Simulation summary

[PBE0-D3(BJ)/SMD//B3LYP-D4 with no outer waters] aqueous conversion of [Ni(H2P2O7)(H2O)5] (octahedral, triplet, ligand bound by 1 phosphoryl O, protonated at phosphoryl O ×2) to [Ni(H2P2O7)(H2O)4] (octahedral, triplet, ligand bound by 2 phosphoryl O, protonated at phosphoryl O ×2), balanced by liquid water; ligand, in any protonation state: pyrophosphate (remark: not checked against measurements): standard Gibbs energy change (ΔG°, 25 °C) = -6.9 kJ/mol
[r2SCAN-D4/SMD//B3LYP-D4 with no outer waters] aqueous conversion of [Cu(NO3)(OH)(H2O)3] (square pyramidal, doublet, ligand bound by 1 O) to [Cu(NO3)(OH)(H2O)2] (square planar, doublet, ligand bound by 1 O), balanced by liquid water; ligand, in any protonation state: nitrate (remark: not checked against measurements): standard Gibbs energy change (ΔG°, 25 °C) = 4.9 kJ/mol
[LC-ωPBE-D3(BJ)/SMD//B3LYP-D4 with no outer waters] the aqueous conversion of [MnCl(H2O)5]⁺ (octahedral, sextet) to [MnCl(H2O)4]⁺ (trigonal bipyramidal, sextet), balanced by liquid water (remark: not checked against measurements): standard Gibbs energy change (ΔG°, 25 °C) = 5.8 kJ/mol
[r2SCAN-D4/SMD//B3LYP-D4 with no outer waters] aqueous conversion of [ScCl(H2O)7]²⁺ (square antiprismatic, singlet) to [ScCl(H2O)6]²⁺ (pentagonal bipyramidal, singlet), equation balanced using liquid H2O (remark: not checked against measurements): standard Gibbs energy change (ΔG°, 25 °C) = -7.5 kJ/mol